DFT results

| Formula | Symmetry | Theory | Result |
|---|---|---|---|
| GeSbSe3 | R-3 | rev-vdW-DF2 | elastic constant C44 12.42 GPa; highest zone-centre vibration of the computed cell 303.6 cm⁻¹; Poisson's ratio (Hill average) 0.271 |
| Mg3V2O8 | R-3m | r²SCAN | elastic constant C44 72.01 GPa; Poisson's ratio (Hill average) 0.263; longitudinal speed of sound in a polycrystal 7.891 km/s; transverse speed of sound in a polycrystal 4.476 km/s; elastic Debye temperature 667.3 K |
| CsScS2 | P63/mmc | PET-OMAD-S (machine-learned potential) | elastic constant C44 27.95 GPa; Poisson's ratio (Hill average) 0.253; longitudinal speed of sound in a polycrystal 4.704 km/s; transverse speed of sound in a polycrystal 2.706 km/s; elastic Debye temperature 307.0 K |
| LiAuC2 | P-6m2 | PET-OMAD-S (machine-learned potential) | elastic constant C44 1.85 GPa; Poisson's ratio (Hill average) 0.303 |
| CaPt3Ga2 | P6/mmm | GGA-PBEsol | elastic constant C44 64.86 GPa; Poisson's ratio (Hill average) 0.290; longitudinal speed of sound in a polycrystal 4.555 km/s; transverse speed of sound in a polycrystal 2.477 km/s; elastic Debye temperature 316.7 K |
| Mg3Se2S | Cm | SevenNet-0 (machine-learned potential) | elastic constant C44 14.19 GPa; Poisson's ratio (Hill average) 0.339; longitudinal speed of sound in a polycrystal 5.010 km/s; transverse speed of sound in a polycrystal 2.471 km/s; elastic Debye temperature 280.0 K |
| Hf2S | P-3m1 | PET-MAD-S 1.6 (machine-learned potential) | elastic constant C44 103.8 GPa; Poisson's ratio (Hill average) 0.231; longitudinal speed of sound in a polycrystal 4.509 km/s; transverse speed of sound in a polycrystal 2.666 km/s; elastic Debye temperature 328.0 K |
| Cs2SnF6 | Fm-3m | vdW-DF3-opt1 | elastic constant C44 7.24 GPa; Poisson's ratio (Hill average) 0.338 |
| MgTaOs2 | P4/mmm | PET-MAD-S 1.6 (machine-learned potential) | elastic constant C44 91.95 GPa; Poisson's ratio (Hill average) 0.254; longitudinal speed of sound in a polycrystal 4.421 km/s; transverse speed of sound in a polycrystal 2.538 km/s; elastic Debye temperature 336.3 K |
| Ta8Pd | I4/mmm | EAM (force field) | elastic constant C44 82.12 GPa; Poisson's ratio (Hill average) 0.345; longitudinal speed of sound in a polycrystal 4.091 km/s; transverse speed of sound in a polycrystal 1.989 km/s; elastic Debye temperature 254.1 K |
| La4PSe3 | I4/mmm | SevenNet-l3i5 (machine-learned potential) | elastic constant C44 16.07 GPa; Poisson's ratio (Hill average) 0.303; longitudinal speed of sound in a polycrystal 4.263 km/s; transverse speed of sound in a polycrystal 2.268 km/s; elastic Debye temperature 247.5 K |
| Cs2TaBr4I2 | I4/mmm | GGA-PBEsol | elastic constant C44 8.32 GPa; highest zone-centre vibration of the computed cell 201.9 cm⁻¹; Poisson's ratio (Hill average) 0.262; longitudinal speed of sound in a polycrystal 1.978 km/s; transverse speed of sound in a polycrystal 1.123 km/s; elastic Debye temperature 112.4 K |
| CuNi2GeO6 | R3 | PET-OMat-S (machine-learned potential) | elastic constant C44 72.99 GPa; Poisson's ratio (Hill average) 0.306; longitudinal speed of sound in a polycrystal 6.824 km/s; transverse speed of sound in a polycrystal 3.610 km/s; elastic Debye temperature 560.7 K |
| Sc3AlTe6 | R-3 | GGA-PBEsol | elastic constant C44 32.48 GPa; energy of mixing from Sc2Te3 and Al2Te3 in the R-3 structure 12.98 meV/atom; Poisson's ratio (Hill average) 0.218; longitudinal speed of sound in a polycrystal 3.649 km/s; transverse speed of sound in a polycrystal 2.191 km/s; elastic Debye temperature 239.4 K |
| LaZnGe | I-4m2 | MACE-MPA-0 (machine-learned potential) | elastic constant C44 46.70 GPa; Poisson's ratio (Hill average) 0.224; longitudinal speed of sound in a polycrystal 4.386 km/s; transverse speed of sound in a polycrystal 2.615 km/s; elastic Debye temperature 301.1 K |
| Ti2PdNi2 | P4/mbm | EAM (force field) | elastic constant C44 75.23 GPa; Poisson's ratio (Hill average) 0.374; longitudinal speed of sound in a polycrystal 4.865 km/s; transverse speed of sound in a polycrystal 2.180 km/s; elastic Debye temperature 297.5 K |
| RaCd2P2 | I4/mmm | GGA-PBEsol | elastic constant C44 16.45 GPa; Poisson's ratio (Hill average) 0.289; longitudinal speed of sound in a polycrystal 3.531 km/s; transverse speed of sound in a polycrystal 1.925 km/s; elastic Debye temperature 219.7 K |
| MnFe2Co4Pd2 | P3m1 | PET-OMat-S (machine-learned potential) | elastic constant C44 63.78 GPa; Poisson's ratio (Hill average) 0.055 |
| Co2PtNi3 | R-3m | EAM (force field) | elastic constant C44 63.09 GPa; Poisson's ratio (Hill average) 0.346; longitudinal speed of sound in a polycrystal 4.942 km/s; transverse speed of sound in a polycrystal 2.401 km/s; elastic Debye temperature 357.7 K |
| Rb4CdP2 | R-3m | PET-OMat-S (machine-learned potential) | elastic constant C44 3.75 GPa; Poisson's ratio (Hill average) 0.309; longitudinal speed of sound in a polycrystal 2.712 km/s; transverse speed of sound in a polycrystal 1.426 km/s; elastic Debye temperature 137.0 K |
| TaNb2CrN2 | P4/nmm | MACE-MPA-0 (machine-learned potential) | elastic constant C44 88.09 GPa; Poisson's ratio (Hill average) 0.341; longitudinal speed of sound in a polycrystal 6.527 km/s; transverse speed of sound in a polycrystal 3.208 km/s; elastic Debye temperature 464.4 K |
| PtPdNi2 | R-3m | MACE-MPA-0 (machine-learned potential) | elastic constant C44 45.46 GPa; Poisson's ratio (Hill average) 0.355; longitudinal speed of sound in a polycrystal 4.729 km/s; transverse speed of sound in a polycrystal 2.243 km/s; elastic Debye temperature 315.4 K |
| Y6RuGa2 | P-62m | SevenNet-l3i5 (machine-learned potential) | elastic constant C44 16.64 GPa; Poisson's ratio (Hill average) 0.402; longitudinal speed of sound in a polycrystal 3.859 km/s; transverse speed of sound in a polycrystal 1.562 km/s; elastic Debye temperature 177.7 K |
| Sc4BBi2 | I4/mmm | SevenNet-l3i5 (machine-learned potential) | elastic constant C44 17.04 GPa; Poisson's ratio (Hill average) 0.273; longitudinal speed of sound in a polycrystal 4.114 km/s; transverse speed of sound in a polycrystal 2.297 km/s; elastic Debye temperature 266.5 K |